Calculated properties

Within r²SCAN, Ti3B4 (space group Immm) is found to have an rms Fermi velocity of 4.49 10⁵ m/s, a plasma frequency along the a axis of 5.16 eV, a Drude plasma frequency for E ∥ b of 3.43 eV and a plasma frequency ω_p along c of 3.19 eV.

A15 triniobium aluminide (space group Pm-3n) was studied in r²SCAN, where its rms Fermi velocity equals 2.73 10⁵ m/s, its plasma frequency along the a axis equals 4.36 eV, its Drude plasma frequency for E ∥ b equals 4.36 eV and its plasma frequency ω_p along c equals 4.36 eV.

Within r²SCAN, Zr3InN (space group Cmcm) is found to have an rms Fermi velocity of 4.34 10⁵ m/s, a plasma frequency along the a axis of 5.02 eV, a Drude plasma frequency for E ∥ b of 1.93 eV and a plasma frequency ω_p along c of 2.96 eV.

Within r²SCAN, YAl3Ge3 (space group R-3) is found to have an rms Fermi velocity of 4.28 10⁵ m/s, a plasma frequency along the a axis of 1.72 eV, a Drude plasma frequency for E ∥ b of 1.72 eV and a plasma frequency ω_p along c of 1.40 eV.